Computed values

| formula | symmetry | case | functional | result | experimental value |
|---|---|---|---|---|---|
| anatase (TiO2) | - | - | DFT-PBEsol | cell parameter a 3.773 Å; unit-cell parameter c 9.552 Å; crystallographic density D_x 3.902 g/cm³; average nearest-neighbor distance 1.929 Å; shortest Ti–X distance (X in the first shell) 1.929 Å; longest Ti–neighbour distance in the first coordination sphere 1.983 Å | a = 3.785, c = 9.514 Å (anatase), density = 3.9 g/cm³ (anatase) |
| As1 In2 P1 | Pm | biaxially strained by +1% in the (001) plane | GFN1-xTB (tight binding) | cell volume per atom 27.5 A^3/atom | - |
| Al1 Ga1 In2 O6 | R3 | - | DFT-PBE | theoretical E_gap 2.07 eV | - |
| Mo4S5Se3 | Pm | +1.6% biaxial strain in the (001) plane | DFT (LDA) | theoretical lowest direct band-gap energy E_dir 1.181 eV | - |